Crystal & Symmetry & Case & Method & Remark & Surface energy per unit area [J/m²] \\
\hline
Hf2TaNbC4 & P4/mmm & (110) surface, 11.4 Å film & RPBE & doubtful: it includes the strain energy of another functional's geometry & 1.43 \\
FePdSi2 & P2_1, monoclinic & (001) surface, 14.0 Å slab & r²SCAN & doubtful: it includes the strain energy of another functional's geometry & 1.68 \\
CuPt-ordered InP0.5As0.5 & R3m, rhombohedral & (11-20) surface, 6.3 Å slab & PBEsol & - & 0.64 \\
α-Bi2Pd & C2/m & (010) surface, 6.4 Å film & r²SCAN & doubtful: it includes the strain energy of another functional's geometry & 0.60 \\
half-Heusler TiNiSi & - & (110) surface, 9.8 Å slab & MACE-MPA-0 (machine-learned potential) & - & 2.03 \\
cassiterite (stannic oxide) & - & (100) surface, 9.5 Å slab & rigid-ion Morse (force field) & - & 2.20 \\
ordered Ge0.5Si0.5O2 & P-42_1m, tetragonal & (100) surface, 4.4 Å slab & rigid-ion Morse (force field) & - & 1.19 \\
TiSi & Cmmm & (100) surface, 3.6 Å film & PBE & doubtful: it includes the strain energy of another functional's geometry & 1.56 \\
EuZn2P2 & P-3m1, trigonal & (11-20) surface, 4.0 Å slab & MACE-MPA-0 (machine-learned potential) & - & 0.76 \\
NaCu4Sb2 & R-3m, rhombohedral & (11-20) surface, 6.4 Å slab & PET-MAD-S 1.6 (machine-learned potential) & - & 0.66 \\
Li2RhPtGa4 & R-3m, rhombohedral & (10-10) surface, 6.3 Å slab & PET-MAD-S 1.6 (machine-learned potential) & - & 1.16 \\
RuO2 & P42/mnm & (100) surface, 11.2 Å film & PBE & - & 1.38 \\
CoAuCuIn & F-43m, cubic & (110) surface, 6.4 Å slab & MACE-MPA-0 (machine-learned potential) & - & 0.97 \\
CdHg2S3 & P3m1, trigonal & (11-20) surface, 8.5 Å slab & PET-OMAD-S+D3(BJ) (machine-learned potential) & - & 0.51 \\
ScLuO3 & C2/m, monoclinic & (001) surface, 17.6 Å slab & PW91 & doubtful: it includes the strain energy of another functional's geometry & 0.93 \\
ordered Ga0.5Al0.5N & R-3m, rhombohedral & (11-20) surface, 8.9 Å slab & MACE-MPA-0 (machine-learned potential) & - & 1.86 \\